r2SCAN meta-GGA predicts that gamma′-Ni4N(111) surface (outermost layer half a plane of N, subsurface 4 Ni) has a surface energy per unit area of 1.86 J m-2.
r2SCAN+rVV10 gives C4H16I4N2O2Pb(100) surface [P2_1/c] (outermost layer OH, subsurface H, H and H) a surface energy per unit area of 0.16 J m-2.
r2SCAN+rVV10 predicts that the (021) surface of SnS [Cmcm] (ending in Sn over S) has a surface energy per unit area of 0.25 J m-2.
r2SCAN meta-GGA gives Co2AlB2(010) surface [Cmmm] (outermost layer half a plane of Al, subsurface Co) a surface energy per unit area of 2.08 J m-2.
r2SCAN+U gives RbNa7Co2O6(110) surface [C2/m] (outermost layer half a plane of Rb, subsurface Na) a surface energy per unit area of 0.43 J m-2.
r2SCAN meta-GGA predicts that the (111) surface of Sr2Rh5B4 [Fmmm] (ending in half a plane of Rh over Sr) has a surface energy per unit area of 1.69 J m-2.
r2SCAN meta-GGA predicts that Ti4N5(101) surface [I4/m] (outermost layer N, subsurface Ti, N and Ti) has a surface energy per unit area of 1.69 J m-2.
r2SCAN+U predicts that Tutton's salt Cs2Fe(SO4)2·6H2O(010) surface (outermost layer O, subsurface OH) has a surface energy per unit area of 0.32 J m-2.
r2SCAN meta-GGA gives the (101) surface of alpha-NaNH2 [Fddd] (ending in H over Na) a surface energy per unit area of 0.14 J m-2.
r2SCAN+rVV10 predicts that the (010) surface of (H3O)2ZrF6 [C2/c] (ending in 2 H over 2 F) has a surface energy per unit area of 0.35 J m-2.
r2SCAN meta-GGA predicts that La3Os(001) surface [Pnma] (outermost layer Os, subsurface La) has a surface energy per unit area of 0.86 J m-2.
r2SCAN meta-GGA predicts that the (010) surface of Bi3O5 [P-1] (ending in Bi over Bi, O and 2 O) has a surface energy per unit area of 0.38 J m-2.
r2SCAN meta-GGA gives monoclinic Gd2MoO6(110) surface (outermost layer O, subsurface O, O, Mo, 2 O, Gd and O) a surface energy per unit area of 0.89 J m-2.
r2SCAN meta-GGA predicts that the (10-11) surface of Mn4Co3 [R-3] (ending in half a plane of Mn over Mn and Co) has a surface energy per unit area of 2.45 J m-2.
r2SCAN meta-GGA gives MgSn2O3(101) surface [Pnma] (outermost layer Sn, subsurface O) a surface energy per unit area of 0.52 J m-2.
r2SCAN meta-GGA predicts that LaAuAl(001) surface [Pnma] (outermost layer La, subsurface AuAl) has a surface energy per unit area of 1.24 J m-2.
r2SCAN meta-GGA predicts that TbCo4B4(100) surface [P4_2/nmc] (outermost layer B, subsurface half a plane of Co and TbCo2B2) has a surface energy per unit area of 2.84 J m-2.
r2SCAN meta-GGA predicts that Co7Al12(100) surface [P-1] (outermost layer Co, subsurface 2 Al) has a surface energy per unit area of 1.86 J m-2.
r2SCAN+rVV10 gives Y5GaS9(010) surface [P-1] (outermost layer half a plane of S, subsurface S) a surface energy per unit area of 0.96 J m-2.
r2SCAN meta-GGA predicts that palmierite-type Ba3Nb2O8(10-11) surface (outermost layer half a plane of Ba, subsurface Ba and O) has a surface energy per unit area of 0.60 J m-2.
r2SCAN meta-GGA gives Heusler Au2MnAl(100) surface (outermost layer half a plane of MnAl, subsurface 2 Au) a surface energy per unit area of 1.25 J m-2.
r2SCAN meta-GGA gives YAg2CuF8(011) surface [P-1] (outermost layer half a plane of Cu, subsurface F) a surface energy per unit area of 0.41 J m-2.
r2SCAN meta-GGA gives MgTa2S4(010) surface [Imm2] (outermost layer half a plane of Mg, subsurface 2 S) a surface energy per unit area of 0.77 J m-2.
r2SCAN meta-GGA predicts that the (100) face of lammerite (Cu3(AsO4)2) (outermost layer Cu, subsurface half a plane of O and O) has a surface energy per unit area of 0.85 J m-2.